DFT (r2SCAN) run on monoclinic ZrO2 (P21/c), As on O's site, charge -1, on the O site with 3 Zr at 2.05 to 2.16 Å (remark: such values missed their lab check, which had only other elements) finished: initial-state Zr 3d binding-energy shift from the perfect crystal (one atom 2.5 Å from the defect's centre, the lower in value of 2 sorts there) = -0.65 eV, initial-state Zr 3d binding-energy shift from the perfect crystal (one atom 2.5 Å from the defect's centre, the higher in value of 2 sorts there) = -0.58 eV, initial-state Zr 3d binding-energy shift from the perfect crystal (one atom 2.7 Å from the defect's centre) = -0.28 eV, initial-state Zr 3d binding-energy shift from the perfect crystal (one atom 2.8 Å from the defect's centre) = -0.21 eV, initial-state Zr 3d binding-energy shift from the perfect crystal (one atom 3.1 Å from the defect's centre) = -0.12 eV, initial-state Zr 3d binding-energy shift from the perfect crystal (one atom 5.0 Å from the defect's centre) = -0.30 eV